ScPt2In2 in P-3m1 by r2SCAN+rVV10 → mean specific surface energy of the Wulff polyhedron 1.45 J/m^2, relative area of the most exposed facet family in the Wulff construction 19 %, equilibrium crystal shape (ECS) flatness 1.1, elongation of the equilibrium morphology 1, ECS sphericity 0.94, formation energy of a 5 nm nanoparticle -0.670 eV/atom